Simulation summary

Calculations on CH$_2$NH* on Si-terminated CoSi$_2$(111) with rev-vdW-DF2 (remark: this method missed its lab check) yield an adsorption energy (negative if bound) of -1.62 eV and a formation energy (against CH4(g), NH3(g) and H2(g)) of 0.78 eV.

Calculations on the decomposition of AlH(CH$_3$)$_2$* to Al(CH$_3$)$_2$* + H* on the Al/Sc termination of Al$_3$Sc(111) in the presence of preadsorbed aluminum (16.4 atoms/nm²) (lateral cell area: 1.16 nm²) with RPBE//rev-vdW-DF2 (remark: the barrier may be too high, as the path starts above the reactants' lowest state; counts from the reactant's rearranged layer) yield an energy of the transition state relative to the gas-phase reactant of -0.53 eV.

Calculations on atomic Cl adsorbed on W(110) with RPBE//rev-vdW-DF2 (remark: the same calculation in rev-vdW-DF2 missed its lab check on binding energies) yield a harmonic free energy of adsorption at 10 Pa (200 °C) of -2.66 eV, a harmonic free energy of adsorption at 10 Pa (300 °C) of -2.45 eV and a harmonic free energy of adsorption at 10 Pa (400 °C) of -2.24 eV.

Calculations on the gas-phase reaction [Ca(NEt2)2]2 → 2 Ca(NEt2)2 with PBE0-D3(BJ) (remark: not checked against measurements) yield a dissociation enthalpy at 298 K of 227.9 kJ/mol and a reaction entropy at 298 K and 1 bar of 234 J/(mol K).

Calculations on interstitial As in InAl7N8 in Cm (an ordered alloy) with r2SCAN with HSE06 band edges (remark: a lower state may be missing; the guest may have taken a host atom's site) yield a highest stable charge of 5 e.

With PBE0-D3(BJ)/SMD//B3LYP-D4, we obtain for hydrolytic Si–O scission aided by H$_3$PO$_4$(aq) in the Si(CH$_3$)(OH)$_2$-OSiH$_3$ cluster representing a low-k SiCOH dielectric (with 3 extra explicit water molecules and 1 M etchant, via an associative route) (remark: this method missed its lab check) a Gibbs energy of the reactant complex relative to the separated reactants (25 °C) of 10.7 kJ/mol, a Gibbs energy of the first transition state relative to the separated reactants (Si-O forms, 25 °C) of 83.1 kJ/mol, a Gibbs energy of the intermediate relative to the separated reactants (adduct, 25 °C) of 78.1 kJ/mol, a Gibbs energy of the second transition state relative to the separated reactants (Si-O breaks and 2 H transfers, 25 °C) of 92.6 kJ/mol and a Gibbs energy of the product complex relative to the separated reactants (25 °C) of 31.1 kJ/mol.

Calculations on an O atom (in C5O5W; bonded to C, and to Al of the surface) of reacted W(CO)6 (split into C5O5W (on Al and Ni) and CO (on Ni)) on clean NiAl(110) surface (at a coverage of 1.08/nm²) with r2SCAN on r2SCAN+rVV10 geometries (remark: other products may be lower) yield a Bader charge of O (ground state) of -1.31 e, a Bader charge of O (with the core hole, counting its charge) of -0.84 e and an adsorbate's gain of Bader electrons with the core hole (which overstates the charge transfer) of 0.84.

With r2SCAN+rVV10, we obtain for an unsupported (001) slab of rutile TiO$_2$ (space group P42/mnm) containing 10 cation layers (under +2% biaxial strain, clean surfaces) (remark: not checked against measurements) a mean cation Bader charge in cation layer 1 (counted from the face with the higher vacuum level) of 2.22 e, a mean cation Bader charge in cation layer 2 (counted from the face with the higher vacuum level) of 2.32 e, a mean cation Bader charge in cation layer 3 (counted from the face with the higher vacuum level) of 2.31 e, a mean cation Bader charge in cation layer 4 (counted from the face with the higher vacuum level) of 2.33 e, a mean cation Bader charge in cation layer 5 (counted from the face with the higher vacuum level) of 2.33 e and a mean cation Bader charge in cation layer 6 (counted from the face with the higher vacuum level) of 2.33 e.

Calculations on interstitial O in amorphous In-Ga oxide (In:Ga = 1:5) (at a site where it rests at charge 0 as a peroxide ion, with O bonded to Ga at 1.95 Å, Ga at 1.98 Å, and O bonded to Ga at 1.92 Å, In at 2.58 Å) with HISS (remark: a learned potential made the glass; not checked against measurements, and a related check on crystals missed; one site in one model) yield a transition level below conduction band (0/-2) of 2.00 eV and a transition level above valence band (0/-2) of 2.12 eV.

With PBE0-D3(BJ)//ωB97X-D3(BJ), we obtain for H atom elimination from CH$_3$F upon gas-phase electron capture to leave the CH$_2$F⁻ anion (remark: not checked against measurements) a thermochemical threshold energy at 0 K of 4.11 eV.

Calculations on a (111) SrTiO$_3$/SrHfO$_3$ perovskite SL (2 cation layers alternating with 2, unstressed Pc phase) with PBEsol (remark: not checked against measurements) yield a lowest zone-center optical phonon (40-atom cell, no LO-TO splitting) of 65 cm-1 and a highest zone-center optical phonon (40-atom cell, no LO-TO splitting) of 838 cm-1.

Calculations on *C$_2$H$_5$ + *O → *CH$_3$CH + *OH on Ir(111) with r2SCAN+rVV10//rev-vdW-DF2 (remark: the same calculation in rev-vdW-DF2 missed its lab check) yield an activation barrier from the separately adsorbed reactants of 1.27 eV.